According to DD-r2SCAN, C on O's site next to F on O's site in monoclinic HfO2 in P21/c (in its lowest form at each charge) (remark: the pair may not be bound; the supercell may bias an open shell's anisotropy; not checked against measurements) has a P$_{min}$ (q = +4, E$_F$ at VBM), lowest principal value of the elastic dipole tensor P$_{ij}$ (P > 0 for expansion) of -8.7 eV, a P$_2$ (principal elastic dipole components ordered P$_1$ ≤ P$_2$ ≤ P$_3$, positive = expansive), q = +4, E$_F$ = E$_{VBM}$ of 4.3 eV and a maximum eigenvalue of the elastic dipole tensor P$_{ij}$ for q = +4 and E$_F$ = E$_{VBM}$ (positive = expansive) of 11.9 eV.